Calculated properties

- TiZrHf$_2$O$_8$ (space group #8), under biaxial strain of -3% in the (010) plane, other dimensions fixed: PBEsol hole effective mass m$_h$* harmonically averaged over directions 2.413 m_0, strain energy 36.46 meV per atom, direction-averaged in-plane stress σ$_{ip}$ (positive for tension) -15.26 GPa
- CoKO$_2$ (space group #67), +2% (001) biaxial strain: LDA (remark: doubtful) hole effective mass m$_h$* harmonically averaged over directions 9.003 m_0
- hafnium zirconium tin oxide (HfZrSnO6) (space group P3m1): PBE hole effective mass m$_h$* harmonically averaged over directions 0.986 m_0
- 1T-HfSe2 (space group P-3m1), +1% biaxial strain in the (0001) plane, other dimensions held: PBE+D3(BJ) hole effective mass m$_h$* harmonically averaged over directions 0.398 m_0, strain energy 1.619 meV per atom, direction-averaged in-plane stress σ$_{ip}$ (positive for tension) 1.393 GPa
- InCu$_2$ScO$_4$ (space group #12), +1.5% [001] uniaxial strain: GLLB-SC (remark: doubtful) hole effective mass m$_h$* harmonically averaged over directions 3.395 m_0
- ordered AlIn$_{0.5}$Ga$_{0.5}$O$_3$ (space group R3, No. 146), uniaxially strained by -1.6% along [11$\bar{2}$0]: PBEsol (remark: doubtful) hole effective mass m$_h$* harmonically averaged over directions 1.619 m_0
- anti-CdCl2-type Cs2O (space group R-3m), at 6 GPa: r2SCAN hole effective mass m$_h$* harmonically averaged over directions 1.199 m_0
- Pb$_2$ZnO$_3$, 2D slab, in the ZnSn$_2$O$_3$ lattice: PBE (remark: doubtful) hole effective mass m$_h$* harmonically averaged over directions 0.803 m_0
- GaInS$_2$, 2D slab: PBEsol+D3 hole effective mass m$_h$* harmonically averaged over directions 3.435 m_0
- In3GaSe2S2 (space group P3m1), -1% biaxial strain in the (0001) plane: PBEsol+D3(BJ) hole effective mass m$_h$* harmonically averaged over directions 0.208 m_0
- RbBe2BO3F2 (space group R32): AM05 (remark: doubtful) hole effective mass m$_h$* harmonically averaged over directions 2.526 m_0
- Mo$_4$SSe$_7$ (space group #6), +1.2% [100] uniaxial strain: rVV10 hole effective mass m$_h$* harmonically averaged over directions 0.869 m_0
- PAsO4 (space group Pnma), -1.6% biaxial strain in the (001) plane: r2SCAN+rVV10 (remark: doubtful) hole effective mass m$_h$* harmonically averaged over directions 2.913 m_0
- La4Y2O9 (space group C2/m), at 5 GPa: PBEsol (remark: doubtful) hole effective mass m$_h$* harmonically averaged over directions 1.620 m_0
- Be$_5$HgTe$_6$ (space group #8): SCAN hole effective mass m$_h$* harmonically averaged over directions 0.281 m_0
- SnSiO$_4$ (space group #5), -3% (001) biaxial strain: PBE (remark: doubtful) hole effective mass m$_h$* harmonically averaged over directions 6.914 m_0